| compound | symmetry | theory | E_mix (ref. IrBiTe and IrBiS, both P213) [meV/atom] |
|---|---|---|---|
| Ir4Bi4Te3S | R3 | GGA-PBEsol | 42.60 |